Simulation summary

Crystal, Space group, Functional, Heat of formation [eV atom⁻¹]
LaOY2Zr, P4/mmm, GGA-PBEsol, -1.14
ilmenite cadmium metastannate, -, r2SCAN+rVV10, -1.71
Ga3Se2Te, Cm, r2SCAN+D3(BJ), -0.58
Ti2ZnGe, P4/mmm, HSE, -0.44
PPd2SnSr, I4mm, AM05, -0.77
Ni2VZn, P4/mmm, SCAN+rVV10, -0.24
BaI3K, Cmcm, GGA-PBEsol, -1.83
Ag2F6HgMg, R-3, SCAN+rVV10, -2.07
AgCu3MgY, R3m, r²SCAN, -0.20
AlCo3Pt2, P2/m, PET-OMat-S (machine-learned potential), -0.22
TaW2Ru, F-43m, r2SCAN+rVV10, -0.05
HfSiTi, P4/nmm, RPA@r2SCAN, -0.69